At the HSE06 level, VMoO5(OH) (space group P1, no. 1) shows a theoretical band gap of 3.5 eV.
At the r2SCAN level, Ti3SnO (space group Pm-3m, no. 221) shows a theoretical band gap of 0.0 eV.
According to r²SCAN+rVV10, Lu3Ir2Si3 (space group Cmcm, no. 63) has a theoretical band gap of 0.0 eV.
According to HSE06, scheelite-type KTcO4 (space group I41/a) has a theoretical band gap of 4.8 eV.
According to r2SCAN, Ti6IrSb (space group Pm-3, no. 200) has a theoretical band gap of 0.0 eV.
At the G0W0 with spin-orbit coupling level, Ba5Sb4 (space group Cmce, no. 64) shows a theoretical band gap of 0.9 eV.
At the r2SCAN level, SrAg4Cd2 (space group P4_2/mnm, no. 136) shows a theoretical band gap of 0.0 eV.
At the PBEsol level, ThOsI (space group P-3m1) shows a theoretical band gap of 0.0 eV.
According to HSE06, NaBeH3 (space group R-3c, no. 167) has a theoretical band gap of 4.4 eV.
At the r2SCAN level, KZnAs (space group P63/mmc) shows a theoretical band gap of 0.8 eV.
At the HSE06 level, CuHS (space group Pnma, no. 62) shows a theoretical band gap of 1.9 eV.
According to HSE06, LiReN2 (space group P63/mmc) has a theoretical band gap of 0.8 eV.
At the r2SCAN level, LaNi4Al (space group P-6m2) shows a theoretical band gap of 0.0 eV.
According to HSE06, K2(ClF4)(HF2) (space group P-1, no. 2) has a theoretical band gap of 6.1 eV.
At the HSE06 level, K2Li3TlO4 (space group P-1) shows a theoretical band gap of 3.1 eV.
According to HSE06, OsSbTe (space group P2_1/c, no. 14) has a theoretical band gap of 1.4 eV.